DFT results

According to r2SCAN meta-GGA, a neutral Cu-on-Zr antisite (site 2 of 2) in ZrCuGa (Imm2) (24-atom cell) has a D(E) averaged from about 0.4 eV below to about 0.4 eV above E$_F$ of 0.560 states/eV per atom.
According to HSE06 hybrid DFT, a neutral vacancy on the Ni sublattice (V$_\text{Ni}$) in NiAl$_4$ (I4/mmm, #139) (simulation box of 45 atoms) (remark: doubtful) has a D(E) averaged from about 0.4 eV below to about 0.4 eV above E$_F$ of 0.315 states/eV per atom.
According to optB88-vdW, a neutral vacancy on the Zr sublattice (V$_\text{Zr}$) (next to 6 N) in Zr$_7$C$_2$N$_5$ (P$\bar{1}$, #2) (simulation box of 28 atoms) has a D(E) averaged from about 0.4 eV below to about 0.4 eV above E$_F$ of 0.232 states/eV per atom.
According to DFT-LDA, Pd5AuCu2 (I4/mmm) has a D(E) averaged from about 0.4 eV below to about 0.4 eV above E$_F$ of 0.929 states/eV per atom.
According to AM05, Sr$_2$MgIn$_2$ (P4/mbm, #127) has a D(E) averaged from about 0.4 eV below to about 0.4 eV above E$_F$ of 0.798 states/eV per atom.
At the HSEsol level, a neutral Ti-on-P antisite (Ti$_\text{P}$) in Ti$_5$P$_3$ (P6$_3$/mcm, #193) (simulation box of 32 atoms) shows a D(E) averaged from about 0.4 eV below to about 0.4 eV above E$_F$ of 0.560 states/eV per atom.
According to r2SCAN+rVV10, Fe replacing Ru (Fe$_\text{Ru}$) in Ru$_2$B$_3$ (P6$_3$/mmc, #194) (site fraction 1/16) has a D(E) averaged from about 0.4 eV below to about 0.4 eV above E$_F$ of 0.211 states/eV per atom.
At the HSE06 hybrid DFT level, Bi replacing W (Bi$_\text{W}$) in tungsten digermanide (WGe$_2$) (I4/mmm, #139) (site fraction 1/9) shows a D(E) averaged from about 0.4 eV below to about 0.4 eV above E$_F$ of 0.237 states/eV per atom.
At the r2SCAN meta-GGA level, Ba$_5$Rh$_2$Au (Fmmm, #69) shows a D(E) averaged from about 0.4 eV below to about 0.4 eV above E$_F$ of 0.649 states/eV per atom.
According to rev-vdW-DF2, TaVCdBr$_6$ (Cm, #8) has a D(E) averaged from about 0.4 eV below to about 0.4 eV above E$_F$ of 0.381 states/eV per atom, a near-E$_F$ spin polarization of 49.06 % and a maximum spin magnetic moment on a single atom of 0.806 μ_B.
At the GGA-PBEsol level, Sn replacing Ga (Sn$_\text{Ga}$) in Ti$_2$MnIr$_2$CuGa$_2$ (P$\bar{4}$m2, #115) (site fraction 1/8) shows a D(E) averaged from about 0.4 eV below to about 0.4 eV above E$_F$ of 0.374 states/eV per atom.
At the HSEsol level, Cd substituting for Al in Ti2TaAlC2 (P-3m1) (25% Cd) shows a D(E) averaged from about 0.4 eV below to about 0.4 eV above E$_F$ of 0.296 states/eV per atom.
According to HSE06+D3(BJ), a neutral vacancy on the W sublattice (V$_\text{W}$) in TaNbW$_2$S$_8$ (P$\bar{6}$m2, #187) (simulation box of 48 atoms) has a D(E) averaged from about 0.4 eV below to about 0.4 eV above E$_F$ of 0.388 states/eV per atom.
According to r2SCAN meta-GGA, Hf replacing Zr (Hf$_\text{Zr}$) (8-fold site) in Zr$_5$Ga$_3$ (P6$_3$/mcm, #193) (site fraction 1/20) has a D(E) averaged from about 0.4 eV below to about 0.4 eV above E$_F$ of 0.849 states/eV per atom.
At the r2SCAN meta-GGA level, Ge replacing Ir (Ge$_\text{Ir}$) in CuAu-type NbIr (site fraction 1/16) shows a D(E) averaged from about 0.4 eV below to about 0.4 eV above E$_F$ of 0.728 states/eV per atom.
At the r2SCAN+SOC level, Pb replacing Nb (Pb$_\text{Nb}$) (site 2 of 2) in α-niobium hemicarbide (Pnma, #62) (site fraction 1/16) shows a D(E) averaged from about 0.4 eV below to about 0.4 eV above E$_F$ of 0.394 states/eV per atom.
At the vdW-DF-cx level, Ba$_5$SbP$_2$ (Fmmm, #69) shows a D(E) averaged from about 0.4 eV below to about 0.4 eV above E$_F$ of 0.525 states/eV per atom.
At the GGA-PBEsol level, Mg$_3$Y$_3$PdCuAl (P3, #143) shows a D(E) averaged from about 0.4 eV below to about 0.4 eV above E$_F$ of 0.739 states/eV per atom.
At the MS-PBEl level, a neutral vacancy on the Ca sublattice (V$_\text{Ca}$) in CaCuAl (I4/mmm, #139) (simulation box of 30 atoms) shows a D(E) averaged from about 0.4 eV below to about 0.4 eV above E$_F$ of 0.393 states/eV per atom.
According to r2SCAN meta-GGA, a neutral Mo-on-Pt antisite (Mo$_\text{Pt}$) in Mo$_2$CrPtN (P4/mmm, #123) (simulation box of 30 atoms) (remark: doubtful) has a D(E) averaged from about 0.4 eV below to about 0.4 eV above E$_F$ of 0.663 states/eV per atom, a near-E$_F$ spin polarization of -4.76 %, a total spin magnetic moment of the cell of 7.767 μ_B and a maximum spin magnetic moment on a single atom of 2.366 μ_B.
At the GGA-PBEsol level, TaPt (P4/nmm, #129) shows a D(E) averaged from about 0.4 eV below to about 0.4 eV above E$_F$ of 0.506 states/eV per atom.
At the r2SCAN meta-GGA level, Ge replacing Si (Ge$_\text{Si}$) (site 1 of 3) in Sr$_4$GaSi$_3$ (Pmm2, #25) (site fraction 1/12) shows a D(E) averaged from about 0.4 eV below to about 0.4 eV above E$_F$ of 0.325 states/eV per atom.
At the r2SCAN meta-GGA level, HfZrTi2Pd2 (I4/mmm) shows a D(E) averaged from about 0.4 eV below to about 0.4 eV above E$_F$ of 0.703 states/eV per atom and an E$_{mix}$ (ref. ZrTiPd and HfTiPd, both P4/mmm) of 1.575 meV atom⁻¹.
According to r2SCAN+SOC, Na substituting for Sc in CSc2 (P-3m1) (substituted fraction x = 1/18) has a D(E) averaged from about 0.4 eV below to about 0.4 eV above E$_F$ of 0.671 states/eV per atom.
At the GGA-PBEsol level, InAu5Sb2 (P21/m) shows a D(E) averaged from about 0.4 eV below to about 0.4 eV above E$_F$ of 0.350 states/eV per atom.
At the BEEF-vdW level, a neutral Fe-on-Cu antisite (Fe$_\text{Cu}$) in Sr$_3$Cu$_2$Fe$_2$As$_4$ (P$\bar{3}$m1, #164) (simulation box of 33 atoms) shows a D(E) averaged from about 0.4 eV below to about 0.4 eV above E$_F$ of 0.597 states/eV per atom, a near-E$_F$ spin polarization of -40.46 %, a total spin magnetic moment of the cell of 20.16 μ_B and a maximum spin magnetic moment on a single atom of 2.731 μ_B.
According to r2SCAN meta-GGA, a neutral vacancy on the N sublattice (V$_\text{N}$) (next to 3 Hf and 3 Zr) in HfZr$_3$Sn$_2$N$_2$ (P3m1, #156) (simulation box of 32 atoms) has a D(E) averaged from about 0.4 eV below to about 0.4 eV above E$_F$ of 0.469 states/eV per atom.
At the DFT-LDA level, the neutral Ga self-interstitial (Ga$_\text{i}$) in Y$_2$Pt$_3$PdGa$_2$ (P3m1, #156) (simulation box of 32 atoms) shows a D(E) averaged from about 0.4 eV below to about 0.4 eV above E$_F$ of 0.453 states/eV per atom.
According to SOGGA11, Ta2W2SSe7 (Pm) has a D(E) averaged from about 0.4 eV below to about 0.4 eV above E$_F$ of 0.458 states/eV per atom.
At the MS-PBEl level, a neutral C interstitial defect (C$_\text{i}$) in Y$_3$Pd$_8$Cu (Cm, #8) (simulation box of 36 atoms) shows a D(E) averaged from about 0.4 eV below to about 0.4 eV above E$_F$ of 0.472 states/eV per atom.
At the HSEsol level, Ca$_3$PdIn$_3$Ge$_2$ (P31m, #157) (remark: doubtful: the k-mesh, or the interpolation on it, may be too coarse) shows a D(E) averaged from about 0.4 eV below to about 0.4 eV above E$_F$ of 0.245 states/eV per atom.
According to optB88-vdW, La$_6$RuPt$_2$Pd (R3, #146) has a D(E) averaged from about 0.4 eV below to about 0.4 eV above E$_F$ of 0.804 states/eV per atom.